DFT results

wurtzite AlN (P63mc), Ga on Al's site next to interstitial H, charge 0, spin 1/2, about Cs symmetry, nucleus: Al with 4 N at 1.90 to 1.92 Å and 1 H at 1.97 Å, 1.97 Å from the atom with the most spin, mean of 2 alike
functional: HSE06
remark: this charge is never the stable one
²⁷Al nuclear quadrupole coupling constant (NQCC): 2.20 MHz
η_EFG: 0.23
site spin magnetisation (Voronoi-cell integration): 0.004 electrons
atomic s spin population ρs (PAW sphere): -0.002 electrons
p contribution to the site's PAW-sphere spin magnetisation: -0.003 electrons
integrated d spin density inside the atomic PAW sphere: 0.007 electrons